Calculated properties

* oxygen vacancy in amorphous InGaZnO$_4$ (cooling rate 270 K/ps), first shell of O site = 1 In + 1 Ga + 2 Zn, mean, n = 5 sites: HSE06 (remark: a learned potential made the glass; not checked against measurements; the RPA puts such levels lower in energy; some of its traps are shallow in r2SCAN, and may ionise in a larger cell) position of the +2/0 charge-state transition below the conduction band bottom, once each charge state has taken any downhill hop -0.12 eV
* fluorine substituting for oxygen in amorphous indium gallium zinc oxide (In:Ga:Zn = 3:1:1), site: O, original bonds: O–In 2.06 Å, O–In 2.06 Å, O–In 2.17 Å: HISS (remark: a learned potential made the glass; not checked against measurements; one site in one model; one of its charges may have a lower form; it settled at another place or with other bonds; includes a lasting rearrangement of the glass) (-/+) defect level below the bottom of the conduction band -0.34 eV